## LiMg₂Ga in #225, hole-type charge carriers
HSE06+SOC results
thermoelectric power at 900 K and a carrier density of 1e+18 cm⁻³: -6 uV/K
thermoelectric power at 900 K and a carrier density of 1e+19 cm⁻³: -6 uV/K
thermoelectric power at 900 K and a carrier density of 1e+20 cm⁻³: -5 uV/K
thermoelectric power at 900 K and a carrier density of 1e+21 cm⁻³: 7 uV/K

## Au3GeP7 in P21/m, electrons
r²SCAN+SOC results
remark: The undoped crystal's own electrons and holes change the coefficient by 10 μV/K or more up to 10²⁰ per cm³ at 300 K, up to 10²⁰ at 600 K and up to 10²¹ at 900 K, and the second set's often at heavier doping and lower temperature too. Those values, of which some even have their sign reversed, hang on the overlap, and on giving electrons and holes the same relaxation time. r2SCAN can close a real gap. HSE06 gives these bands no gap
thermoelectric power at 900 K and a carrier density of 1e+18 cm⁻³: 4 uV/K
thermoelectric power at 900 K and a carrier density of 1e+19 cm⁻³: 3 uV/K
thermoelectric power at 900 K and a carrier density of 1e+20 cm⁻³: -7 uV/K
thermoelectric power at 900 K and a carrier density of 1e+21 cm⁻³: -52 uV/K